Calculated properties

crystal, space group, case, theory, remark, result
ordered SnMoSe1.5Te2.5, P3m1, -, MS2, -, electronic density of states near the Fermi level (within about 0.4 eV) 0.314 states/eV per atom
Cu6SeS5, P3m1, -, PBE, -, electronic density of states near the Fermi level (within about 0.4 eV) 0.309 states/eV per atom
Pd5In, Pmm2, -, LDA, doubtful, electronic density of states near the Fermi level (within about 0.4 eV) 0.951 states/eV per atom
Hf6O, P-31c, -1% biaxial strain in the (0001) plane, r²SCAN, -, electronic density of states near the Fermi level (within about 0.4 eV) 0.504 states/eV per atom; strain energy 3.616 meV per atom; ⟨σ∥⟩ (tension positive) -3.011 GPa
Zr3Si3Sb8, P-6, -, PBEsol, -, electronic density of states near the Fermi level (within about 0.4 eV) 0.618 states/eV per atom
WTi2VO8, C222, +2.4% uniaxial strain along [010], SCAN, -, electronic density of states near the Fermi level (within about 0.4 eV) 0.367 states/eV per atom; spin polarization near the Fermi level 65.58 %; largest atomic spin magnetic moment 1.967 Bohr magnetons
La2PbSnS6, P21/c, -2.4% uniaxial strain along [100], RPBE, -, electronic density of states near the Fermi level (within about 0.4 eV) 0.206 states/eV per atom
Ta2NbN3, P3, -, PBE, -, electronic density of states near the Fermi level (within about 0.4 eV) 0.112 states/eV per atom
spinel CuCr2S4, -, -, revPBE, -, electronic density of states near the Fermi level (within about 0.4 eV) 0.404 states/eV per atom; spin polarization near the Fermi level 81.49 %; largest atomic spin magnetic moment 2.579 Bohr magnetons
ordered W0.5Mo0.5TaS4, P3m1, at 1 gigapascals, LDA, doubtful, electronic density of states near the Fermi level (within about 0.4 eV) 0.321 states/eV per atom
InBNP, Amm2, -, rVV10, -, electronic density of states near the Fermi level (within about 0.4 eV) 0.264 states/eV per atom
In3Ag5O4, Pm, -, PBE, -, electronic density of states near the Fermi level (within about 0.4 eV) 0.164 states/eV per atom
ZrTa2C3, Immm, -, vdW-DF-cx, -, electronic density of states near the Fermi level (within about 0.4 eV) 0.284 states/eV per atom
Mg2AsO5, Pnnm, -3% uniaxial strain along [010], LDA, doubtful, electronic density of states near the Fermi level (within about 0.4 eV) 0.485 states/eV per atom
Ni9Sn2Sb, I4/mmm, +3% [100] uniaxial strain, r²SCAN, "doubtful: the average over energy may be far from the value at the Fermi level itself, and can even change the other way", electronic density of states near the Fermi level (within about 0.4 eV) 0.784 states/eV per atom
FePt2Ni9, P4/mmm, -, PBEsol, -, electronic density of states near the Fermi level (within about 0.4 eV) 1.275 states/eV per atom; spin polarization near the Fermi level -57.26 %; largest atomic spin magnetic moment 2.921 Bohr magnetons